Calculations on B19 PtV with SCAN (remark: doubtful: it includes the strain energy of another functional's geometry) yield a heat of formation of -0.77 eV/atom. With r2SCAN meta-GGA, we obtain for tetragonal Ge₂Ni (I4/mcm, no. 140) a mass density of 7.884 g/cm^3, an avg. NN distance r_NN of 2.527 Å, a unit cell dimension a of 5.798 Å, a c lattice constant of 5.112 Å and a mean distance between the germanium site and the 15 closest atoms of 2.906 Å. With HSE06 hybrid DFT, we obtain for Pb5S3Te2 (I-4m2) a computed bandgap energy of 0.76 eV. With r2SCAN meta-GGA, we obtain for tetragonal CdIn₂S₄ (P4̄2m, no. 111) a mass density of 4.282 g/cm^3, an avg. NN distance r_NN of 2.491 Å, a unit cell dimension a of 5.591 Å, a c lattice constant of 5.834 Å and a mean distance between the indium site and the 4 closest atoms of 2.483 Å. Measurements on CdIn2S4 (cadmoindite, Fd-3m) find a density of 4.85 g/cm³ (given as specific gravity). With DFT (PBEsol), we obtain for trigonal CSi₅ (P3m1, no. 156) a mass density of 2.545 g/cm^3, an avg. NN distance r_NN of 2.125 Å, a unit cell dimension a of 3.572 Å, a c lattice constant of 9.001 Å and a mean distance between the carbon site and the 4 closest atoms of 2.076 Å. Calculations on tetragonal As₄GeMg₂Si (I4̄, no. 82) (at the lattice parameters of Mg₂SnSiAs₄) with SevenNet-l3i5 (machine-learned potential) yield a lowest zone-center optical phonon frequency (negative if imaginary) of 75.00 1/cm. Calculations on monoclinic BrClI₂Rb₂ (Cm, no. 8) (superlattice with 1/1 periodicity) with MACE-MPA-0 (machine-learned potential) yield an elastic-constant Debye temperature T_D of 93.18 K. Calculations on Cd2HgAsI3 (Pm) with BEEF-vdW yield a cell volume per atom of 42.0 Å³ per atom.